Simulation summary

1. monoclinic HfO2 [P21/c], Lu on Hf's site next to W on Hf's site, charge -1, spin 1, about C1 symmetry, nucleus: Hf with 7 O at 2.04 to 2.24 Å, 3.41 Å from the atom with the most spin: DD-PBE0 on HSE06 geometries atomic spin population (Voronoi partitioning) 0.006 electrons
2. 4H-CSi [P63mc, No. 186], vanadium substituting for silicon next to germanium substituting for silicon, 4H polytype, charge 0, spin 1/2, on the hexagonal site of Si and the quasi-cubic site of Si, about Cs symmetry, nucleus: Si with 4 C at 1.86 to 1.90 Å, 3.15 Å from the atom with the most spin, mean of 2 alike: PBEsol on HSE06 geometries atomic spin population (Voronoi partitioning) 0.010 electrons